Computed values

At the r2SCAN with HSE06 band edges level, N replacing O in scandium orthoniobate (ScNbO4) (space group Pnc2) (site 4c at 0.34 0.74 0.57, in the growth that favours it most) (remark: further charges may be stable) shows a formation energy with the Fermi level at midgap of 2.04 eV.